DFT results

Calculations on tetragonal Te₃SeO₁₂ in P4/m (10 GPa) with MACE-MPA-0 (machine-learned potential) yield an atomic volume of 12 Å³ per atom.
With WC, we obtain for fluorite-type AuGa₂ a density of electronic states g(E) within roughly 0.2 eV on either side of the Fermi level of 0.311 states/eV per atom and a ⟨vF⟩ of 11.25 10⁵ m/s.